{"formula": "fluorinated monoclinic HfO2(-111), with 18.3 F per nm²", "case": "O atom (bonded to C, and to Hf of the surface) of intact adsorbed acetone, coverage 0.76 per nm²", "xc": "PBEsol ΔSCF on r2SCAN+rVV10 geometries", "remark": "its lab check passed, but had no case like this; the surface is metastable, as it has a lower form; a bond of the surface opens", "O 1s BE (vs. E_vac of the adsorbate-free surface, one-point calibration to experiment) [eV]": 539.40, "O 1s CLS relative to the substrate component [eV]": 1.57}
{"formula": "aqueous cleavage of the Ge-Si bond of Ge(OH)-Si at a corner of a ten-atom cage cut from silicon and capped with H, as on a (111) face, with Si elsewhere (a cluster model of SiGe) by water", "case": "microsolvated by 3 additional waters, in pure water, direct adduct-free channel", "xc": "r2SCAN-D4/SMD//B3LYP-D4", "remark": "this method missed its lab check", "Gibbs free energy of the reactant complex relative to the separated reactants at 25 °C [kJ mol⁻¹]": 10.2, "ΔG‡ relative to separated reactants (Ge-O forming, Ge-Si breaking, H transfer, 25 °C) [kJ mol⁻¹]": 141.9, "relative free energy of the product complex (PC) at 25 °C, with the sum of the isolated reactants set to zero [kJ mol⁻¹]": 22.5}
{"formula": "Ag at the coincidence interface of Mo(110) with β-Si3N4(0001)", "case": "one solute atom per 1.05 nm², matched at 15:2 surface cells, rotated by 19.5°, Si3N4 strained by 3.6% and 1.5%", "xc": "RPBE", "remark": "the same calculation in r2SCAN missed its lab check; an idealized interface, with no sites tried inside the Si3N4; the fracture surfaces are metastable", "Rice-Wang embrittlement energy per solute atom, signed negative for embrittlers and positive for cohesion enhancers, solute ending up on the Mo fracture surface [eV]": -0.82}
{"formula": "a-Ga2O3", "case": "O atom (bonded to 3 Ga; 2.82 Å from the defect) at an O vacancy holding one H (charge +1; as H on metal; the missing O was bonded to 3 Ga; nearest metals Ga at 1.7 Å, Ga at 2.1 Å, Ga at 2.3 Å, Ga at 3.3 Å and Ga at 3.3 Å)", "xc": "LAK on r2SCAN geometries", "remark": "such values missed their lab check; a learned potential made the glass", "nuclear quadrupole coupling constant C_Q of ¹⁷O [MHz]": 5.76}
{"formula": "zincite (ZnO)", "case": "In atom occupying a Zn lattice site next to a N atom occupying an O lattice site, lowest-energy configuration for each charge state", "xc": "HSEsol", "remark": "not checked against measurements", "V_rel (q = 0) [Å^3]": 7.4, "slope of the defect formation energy versus biaxial strain in the (001) plane (tensile positive) for charge state 0 [meV/%]": -82, "dE_f/dε (uniaxial stress ∥ [100], tensile ε > 0, q = 0) [meV/%]": -22}
{"formula": "surface-bound SiHI3 on (210)-oriented HfSi (silicon termination, axial lengths b < c < a)", "xc": "rev-vdW-DF2", "remark": "an adsorbate has partly split; some starts fell apart, so it may be short-lived", "nearest-neighbour I_ads–Hf_surf distance [Å]": 2.95, "d_min(Si_ads-Si_surf) [Å]": 2.42, "longest I-Si bond length in the adsorbate [Å]": 2.96, "length of the Si–H bond in the adsorbed state [Å]": 1.50}
{"formula": "4H-SiC", "sg": "P63mc", "case": "B on Si's site next to Ge on Si's site, 4H polytype, charge -1, on the Si site with 4 C at 1.89 to 1.90 Å, atom: C with 1 B at 1.74 Å, 2 Si at 1.88 Å and 1 Ge at 1.96 Å, 1.7 Å from the defect", "xc": "HSE06 ΔSCF on r2SCAN geometries", "remark": "such values missed their lab check", "C 1s binding energy shift with respect to the corresponding site in the pristine bulk [eV]": -0.54, "ΔEB(C 1s) relative to the perfect-crystal C site average [eV]": -0.51}
{"formula": "Pca21 ZrO2 with Se replacing 3.12% of the anions", "case": "fully relaxed Zr32O62Se2 supercell, single-domain, x_1 along the long axis and x_3 along P, with P referenced to fluorite", "xc": "PBEsol", "remark": "not checked against measurements", "second-order elastic constant C11 [GPa]": 342, "second-order elastic constant C22 [GPa]": 316, "second-order elastic constant C33 [GPa]": 316, "second-order elastic constant C23 [GPa]": 118, "second-order elastic constant C13 [GPa]": 108, "second-order elastic constant C12 [GPa]": 160}
{"formula": "neutral Si–N hydrolysis of Si(NH2)3-NH2 (Si3N4 cluster model) in water", "case": "associative pathway in pure water, 2 extra explicit H2O", "xc": "LC-ωPBE-D3(BJ)/SMD//B3LYP-D4", "remark": "this method missed its lab check; ωB97M-V's Si-N barriers are far below those from measured etch rates", "overall free-energy barrier ΔG‡ (25 °C, largest climb from the reactants or any earlier minimum) [kJ mol⁻¹]": 79.9, "base-10 logarithm of the per-bond Eyring rate (s⁻¹) in neat water at 25 °C": -1.2}
{"formula": "H3PO4 + Ge(OH)3(NHGeF3) → P(O)(OH)2(OGeF3) + Ge(OH)3(NH2) (in water)", "case": "1 mol dm⁻³ in pure water, undissociated forms, no explicit solvent", "xc": "PBE0-D3(BJ)/SMD//B3LYP-D4", "remark": "checked against only a few measurements", "reaction free energy at 25 °C [kJ mol⁻¹]": 21.2}
{"formula": "thermal ALD of Ir on Ir(100) from Ir(EtCp)(chd), then NH3", "case": "doses: 10 Pa for 2 s then 100 Pa for 10 s, with 5 s purges, chd: 1,3-cyclohexadiene", "xc": "a mean-field microkinetic model on r2SCAN+rVV10//rev-vdW-DF2 (worse than guessing on published processes)", "remark": "this model missed its lab check; the model has no sink for the precursor's carbon, so any that stays limits growth; no growth of Ir, with solid C favoured; that may be false, as this functional puts deposition too far uphill", "net Ir growth per cycle at 100 °C [atoms/nm²]": 0.00, "net Ir growth per cycle at 200 °C [atoms/nm²]": 0.00, "net Ir growth per cycle at 300 °C [atoms/nm²]": 0.00}
{"formula": "CHNH on Al/Ni-terminated NiAl(110) with 5.3 preadsorbed Al(CH3) per nm²", "case": "surface cell area 0.94 nm²", "xc": "rev-vdW-DF2", "nearest-neighbour C_ads–Ni_surf distance [Å]": 1.96, "nearest-neighbour C_ads–Al_surf distance [Å]": 2.30, "nearest-neighbour N_ads–Al_surf distance [Å]": 1.92, "nearest-neighbour N_ads–Ni_surf distance [Å]": 2.03, "length of the C–H bond in the adsorbed state [Å]": 1.11, "length of the C–N bond in the adsorbed state [Å]": 1.39}